First-principles data

crystal & symmetry & case & functional & energy relative to the unstrained cell [meV/atom] & mean in-plane stress, positive in tension [GPa] \\
\hline
In3GaSe3S & P3m1 & +1.5% biaxial strain in the (0001) plane & PBE+D3(BJ) & 3.106 & 1.206 \\